ScGaN2 (P-3m1), on the lattice of ScInN2
functional: GW (G₀W₀@PBEsol)
calculated direct band gap: 1.631 eV

YRu3Si2 (P6/mmm, hexagonal)
functional: r²SCAN
remark: doubtful: it includes the strain energy of another functional's geometry
formation energy per atom: -0.68 eV per atom